First-principles data

Task: estimate the DFT (PBEsol) result for neutral interstitial selenium in AgCo4Se8 (I-4m2) (26-atom supercell, referenced to the pure elements).
Answer: ΔEf 0.7 eV

Task: estimate the HSE06 hybrid DFT result for a thin (101)-oriented layer of Ta5W4Zn (~13 Å slab cut parallel to {510} of the cubic parent structure, with Hf occupying the outermost Ta sites).
Answer: workfunction 3.8 eV

Q: What does DFT (PBEsol) give for the (11-20) B2Ga2InSb5 surface (R3m) (thickness t = 6.1 Å)?
A: The N(E) within ~0.2 eV of EF is 0.190 states/eV per atom.

Q: What does DFT (PBEsol) give for the (11-20) AsIRa2 surface (R-3m) (thickness t = 9.8 Å)?
A: The computed band gap is 0.8 eV.

Q: What does HISS give for the (010) Cl3HgTl surface (Pnma) (thickness t = 6.4 Å) (remark: doubtful: it includes the strain energy of another functional's geometry)?
A: The surface formation energy is 0.1 J/m2.

Task: estimate the MACE-MPA-0 (machine-learned potential) result for Ge2Pd2Y (I4/mmm).
Answer: V/N 18 A^3/atom

Task: estimate the HSE06 hybrid DFT result for substitutional copper on the zinc site in LN-type zinc metatitanate (1/8 substitution).
Answer: computed HOMO-LUMO gap 3.401 eV, net magnetic moment of the simulation cell (spin only) 1 Bohr magnetons and maximum local spin moment 0.753 Bohr magnetons

Q: What does DFT (PBEsol) give for HfSi8Zr3 (Cm)?
A: The compression modulus is 136 GPa.

Task: estimate the PBEsol+U+D3 result for the (11-20) surface of Sr2CuO2Br (R-3m) (4.0 Å film).
Answer: conduction band minimum below the vacuum level 1.0 eV

Task: estimate the r2SCAN meta-GGA result for a neutral Ni vacancy in FeCoNi2 (P4/mmm) (32-atom cell).
Answer: average outward relaxation of the first-neighbor shell around the defect -0.028 Å and largest displacement of a host atom 0.057 Å

Task: estimate the HSE06+D3(BJ) result for a neutral Hf-on-Sn antisite in HfSnPtS6 (P3m1) (36-atom cell).
Answer: computed largest Eg near the Fermi energy 0.997 eV and computed HOMO-LUMO gap 0.997 eV

Task: estimate the DFT (PBEsol) result for Hg substituting for Ag in MgSc4AgZn2 (R-3m) (14.3% Hg).
Answer: N(E) within ~0.4 eV of EF 0.921 states/eV per atom

Q: What does HSE06 hybrid DFT give for the (100) surface of HfSi2C3 (Imm2) (9.6 Å film)?
A: The ionization potential is 4.8 eV.

Q: What does HSE06 hybrid DFT give for Ag2F7MgSc (Imm2)?
A: The lattice constant a is 7.457 Å, the b lattice parameter is 10.58 Å and the c is 7.895 Å.

Q: What does HSE06 hybrid DFT give for neutral antisite lanthanum on the indium sublattice in CaInLa2 (P4/mmm) (32-atom host supercell)?
A: The N(E) within ~0.4 eV of EF is 0.857 states/eV per atom.

Q: What does HSE06 hybrid DFT give for a neutral Na vacancy (site 2 of 2) in Na2TlBiI6 (R3) (30-atom cell, from the pure elements) (remark: doubtful: it includes the strain energy of another functional's geometry)?
A: The ΔEf is 3.6 eV.

Q: What does r2SCAN meta-GGA give for Cu3Pd5Sn3 (Cm) (remark: doubtful: the cell and its end members may not have kept one structure)?
A: The ΔH_mix relative to Pd8Sn3 (C2/m) and Cu8Sn3 (C2/m) is -45.76 meV/atom.

Q: What does HSE03+SOC give for the (110) surface of WMoAl2 (P4mm) (4.6 Å film)?
A: The workfunction is 4.5 eV.

Task: estimate the DFT (PBEsol) result for the (10-10) Pt5W surface (R32) (thickness t = 8.3 Å).
Answer: N(E) within ~0.2 eV of EF 0.856 states/eV per atom

Q: What does SevenNet-l3i5 (machine-learned potential) give for CaAgF4 (I4/mcm)?
A: The V/N is 14 A^3/atom.

Q: What does r2SCAN meta-GGA give for the (110) surface of TiCoNiZn (F-43m) (6.1 Å film)?
A: The mean NN distance is 2.417 Å, the slab thickness between the outermost nuclei is 4.393 Å and the shortest interatomic contact is 2.337 Å.

Task: estimate the DFT (PBEsol) result for the (100) C5Hf2Zr3 surface (C2/m) (thickness t = 19.0 Å).
Answer: workfunction 3.6 eV

Task: estimate the PET-OMat-S (machine-learned potential) result for ThAu2In (Fm-3m).
Answer: formation energy from the elements -0.7 eV per atom

Q: What does r2SCAN meta-GGA give for the neutral germanium vacancy in hafnium germanate (P4/nbm) (48-atom host supercell)?
A: The average outward relaxation of the first-neighbor shell around the defect is -0.005 Å and the largest displacement of a host atom is 0.276 Å.